First-principles data

Formula	Symmetry	System	Method	Remark	Result
RhSi	Pnma	V migration by the vacancy mechanism, on Rh's site, paired with a vacancy of Rh, axes b < a < c, rich limits set by the pure elements or spontaneous vacancies, ignoring other compounds	PBEsol on r2SCAN geometries	the same calculation in r2SCAN missed its lab check; an upper bound; diffusion in real samples may be far faster	activation energy for diffusion including vacancy formation in the rhodium-rich limit 5.62 eV; activation energy for diffusion including vacancy formation in the silicon-rich limit 3.85 eV
bare amorphous Al2O3	-	C atom (in C5H7O2; bonded to O and 2 C; one of 2 alike) of reacted acetylacetone (enol) (split into C5H7O2 (on Al) and H (on O)), coverage 0.90 per nm²	r2SCAN on r2SCAN+rVV10 geometries	one small patch, and a learned potential made the glass; other products may be lower; less sure, as electrons probably drifted into a level that the hole pulls down	atoms-in-molecules (AIM) charge on C with the core vacancy present and its charge counted -0.38 e; Bader electrons gained by the adsorbate upon core-hole creation (overestimates the charge transfer) 0.14